At the transition-state theory on optB88-vdW//r2SCAN+rVV10 level, the reaction Ru(acac)2(CO)2 → Ru(acac)2(CO)* + CO* (Ru(acac)2(CO)2 = bis(acetylacetonato)dicarbonylruthenium) at a full inhibitor layer of acetylacetone (enol) (bound by Hacac → C5H7O2* + ½ H2; 2.5 per nm²), less one molecule per cell, on bare Ru(0001) (1.57 nm² cell, gas at 10 Pa) (remark: not checked against measurements; the product can fall back, so it assumes a further step that takes 1 s; with estimated vibrations) shows a base-10 logarithm of the per-site net rate in s⁻¹ at 150 °C, assuming no competing reactions of -2.9, a base-10 logarithm of the per-site net rate in s⁻¹ at 250 °C, assuming no competing reactions of -3.7 and a base-10 logarithm of the per-site net rate in s⁻¹ at 350 °C, assuming no competing reactions of -5.6.